Calculated properties

With r2SCAN+rVV10, we obtain for monoclinic AgGaTeSe (space group Cc, #9) a mean Bader basin volume (Ag) of 24.1 Å³, a mean Bader basin volume (Ga) of 16.3 Å³, a mean Bader basin volume (Te) of 37.8 Å³ and a mean Bader basin volume (Se) of 30.7 Å³.